Simulation summary

Task: estimate the r2SCAN+rVV10 result for a (001)-oriented surface of calcium iridium silicide CaIr2Si2 in I4/mmm, #139 (terminated at a different atomic plane).
Answer: surface energy 1.59 J/m2

Task: estimate the r2SCAN+rVV10 result for a (211)-oriented surface of Hf-Cu-Zn compound HfCu2Zn in Fm-3m, #225.
Answer: surface energy 2.21 J/m2